First-principles data

SnY2Se4 (C2/m) / r2SCAN + spin-orbit coupling (remark: The undoped crystal's own electrons and holes change the coefficient by 10 μV/K or more up to 10¹⁸ per cm³ at 900 K, and the second set's often at heavier doping and lower temperature too. Those values hang on the gap, and on giving electrons and holes the same relaxation time. r2SCAN usually makes a gap too narrow. HSE06 gives these bands a gap of 1.20 eV) / intrinsic carrier density at 600 K 9.8e+15 cm^-3 / intrinsic carrier density at 900 K 3.6e+17 cm^-3
Cu3NaTe2 (R-3m) / r2SCAN + spin-orbit coupling (remark: The undoped crystal's own electrons and holes change the coefficient by 10 μV/K or more up to 10¹⁸ per cm³ at 600 K and up to 10¹⁹ at 900 K, and the second set's often at heavier doping and lower temperature too. Those values, of which some even have their sign reversed, hang on the gap, and on giving electrons and holes the same relaxation time. r2SCAN usually makes a gap too narrow. HSE06 gives these bands a gap of 0.79 eV) / intrinsic carrier density at 300 K 1.2e+15 cm^-3 / intrinsic carrier density at 600 K 2.3e+17 cm^-3 / intrinsic carrier density at 900 K 2.3e+18 cm^-3
rock-salt PbTe (Fm-3m) / r2SCAN + spin-orbit coupling (remark: The undoped crystal's own electrons and holes change the coefficient by 10 μV/K or more up to 10¹⁸ per cm³ at 300 K, up to 10¹⁹ at 600 K and up to 10²⁰ at 900 K, and the second set's often at heavier doping and lower temperature too. Those values hang on the gap, and on giving electrons and holes the same relaxation time. r2SCAN usually makes a gap too narrow. HSE06 gives these bands a gap of 0.19 eV) / intrinsic carrier density at 300 K 2.1e+17 cm^-3 / intrinsic carrier density at 600 K 3.1e+18 cm^-3 / intrinsic carrier density at 900 K 1.4e+19 cm^-3
CuYBaSe3 (Cmcm) / r2SCAN + spin-orbit coupling (remark: The undoped crystal's own electrons and holes change the coefficient by 10 μV/K or more up to 10¹⁸ per cm³ at 900 K, and the second set's often at heavier doping and lower temperature too. Those values hang on the gap, and on giving electrons and holes the same relaxation time. r2SCAN usually makes a gap too narrow. HSE06 gives these bands a gap of 1.68 eV) / intrinsic carrier density at 600 K 5.7e+14 cm^-3 / intrinsic carrier density at 900 K 5.4e+16 cm^-3
Hg3BeSe4 (I-42m) / HSE06 + spin-orbit coupling / intrinsic carrier density at 600 K 8.7e+15 cm^-3 / intrinsic carrier density at 900 K 2e+17 cm^-3
chalcopyrite BeGeP2 / r2SCAN + spin-orbit coupling (remark: The undoped crystal's own electrons and holes change the coefficient by 10 μV/K or more up to 10¹⁸ per cm³ at 900 K, and the second set's often at heavier doping and lower temperature too. Those values hang on the gap, and on giving electrons and holes the same relaxation time. r2SCAN usually makes a gap too narrow. HSE06 gives these bands a gap of 1.58 eV) / intrinsic carrier density at 600 K 1e+15 cm^-3 / intrinsic carrier density at 900 K 8.1e+16 cm^-3
SnSc2Te4 (C2/m) / HSE06 + spin-orbit coupling / intrinsic carrier density at 300 K 5.2e+16 cm^-3 / intrinsic carrier density at 600 K 2.4e+18 cm^-3 / intrinsic carrier density at 900 K 1.2e+19 cm^-3
TiFeCoAl (F-43m) / HSE06 + spin-orbit coupling / intrinsic carrier density at 900 K 7.2e+16 cm^-3
Zn2CaAs2 (P-3m1) / HSE06 + spin-orbit coupling / intrinsic carrier density at 600 K 3.7e+14 cm^-3 / intrinsic carrier density at 900 K 3.8e+16 cm^-3
MgP2 (Cmce) / r2SCAN + spin-orbit coupling (remark: The undoped crystal's own electrons and holes change the coefficient by 10 μV/K or more up to 10¹⁸ per cm³ at 900 K, and the second set's often at heavier doping and lower temperature too. Those values hang on the gap, and on giving electrons and holes the same relaxation time. r2SCAN usually makes a gap too narrow. HSE06 gives these bands a gap of 1.31 eV) / intrinsic carrier density at 600 K 1.6e+15 cm^-3 / intrinsic carrier density at 900 K 8.7e+16 cm^-3
TaScSr2S6 (P2_1/c) / r2SCAN + spin-orbit coupling (remark: The undoped crystal's own electrons and holes change the coefficient by 10 μV/K or more up to 10¹⁸ per cm³ at 900 K, and the second set's often at heavier doping and lower temperature too. Those values hang on the gap, and on giving electrons and holes the same relaxation time. r2SCAN usually makes a gap too narrow. HSE06 gives these bands a gap of 1.62 eV) / intrinsic carrier density at 600 K 1.2e+15 cm^-3 / intrinsic carrier density at 900 K 1.4e+17 cm^-3
Cu3AsS4 (P-43m) / HSE06 + spin-orbit coupling / intrinsic carrier density at 300 K 2.9e+20 cm^-3 / intrinsic carrier density at 600 K 3.2e+20 cm^-3 / intrinsic carrier density at 900 K 3.7e+20 cm^-3